DFT results

r2SCAN run on CoNi₃B₄ (No. 6) finished: crystal density = 7.372 g/cm^3, average distance from each atom to its closest neighbor = 1.943 angstrom, unit-cell parameter a = 3.903 angstrom, length of lattice vector b = 2.962 angstrom, lattice parameter c = 5.421 angstrom, conventional unit-cell parameter β = 90.38 degrees